{"formula": "methylated amorphous SiO2 (a model of SiOCH), with 2.8 Si-CH3 and 1.4 OH per nm²", "case": "Si2Cl6 adsorbed, 1.45 nm² cell", "xc": "optB88-vdW//r2SCAN+rVV10", "remark": "not checked against measurements; one patch of a glass that a learned potential made; the slab may have a lower form", "molecular E_ads, negative for exothermic adsorption [eV]": -0.74}